| Crystal | Space group | Case | Theory | Remark | Result |
|---|---|---|---|---|---|
| SrMnIrP2 | I-4m2 | (100) surface, 3.9 Å film | DFT-r2SCAN | - | D(E) averaged from about 0.2 eV below to about 0.2 eV above EF 0.405 states/eV per atom; spin polarisation near the Fermi level -10.62 %; maximum local spin moment 3.726 Bohr magnetons |
| Cu2STe | I-42d | - | DFT-r2SCAN | - | D(E) averaged from about 0.2 eV below to about 0.2 eV above EF 0.677 states/eV per atom |
| Mg2Ag2In | - | (100) film, about 8 Å thick (on the ordered crystal's own axes), with Au for the outermost Ag | HISS | - | D(E) averaged from about 0.2 eV below to about 0.2 eV above EF 0.341 states/eV per atom |
| tetragonal SrMgHfPt2 (100) | No. 119 | 4.3 Å film | TM | doubtful | D(E) averaged from about 0.2 eV below to about 0.2 eV above EF 0.920 states/eV per atom |
| Au5Ag6Ga | - | (001) film, about 12 Å thick ({110} on the underlying tetragonal axes), with Cd for the outermost Ag | BEEF-vdW | - | D(E) averaged from about 0.2 eV below to about 0.2 eV above EF 0.299 states/eV per atom |
| tetragonal PdAuIn2 (110) | No. 123 | 9.4 Å film | BEEF-vdW | - | D(E) averaged from about 0.2 eV below to about 0.2 eV above EF 0.403 states/eV per atom |
| monoclinic Ta3WMo | No. 12 | - | DFT-r2SCAN | - | D(E) averaged from about 0.2 eV below to about 0.2 eV above EF 0.743 states/eV per atom |
| Hf2Nb3TiC6 | C2/m | (110) surface, 9.0 Å film | N12 | - | D(E) averaged from about 0.2 eV below to about 0.2 eV above EF 0.281 states/eV per atom |